| compound | space group | functional | remark | result |
|---|---|---|---|---|
| monoclinic IrSi₇O₁₆ | C2 | r2SCAN0 | - | E_form -2.71 eV per atom |
| tetragonal LiMg₂₄Ni₇O₃₂(102) slab | P4/mmm | r²SCAN | may be polar | surface energy per unit area 1.78 J/m² |